α-silicon nitride (space group P31c), Gd replacing Si, on the 6c site with 4 N neighbours at a mean 1.74 Å; r2SCAN; nearest-neighbour distance dNN of Gd (neighbour: N), charge +1: 2.20 angstrom; distance of the Gd atom from the lattice site, charge +1: 2.02 angstrom; nearest-neighbour distance dNN of Gd (neighbour: N), charge -1: 2.12 angstrom; distance of the Gd atom from the lattice site, charge -1: 0.20 angstrom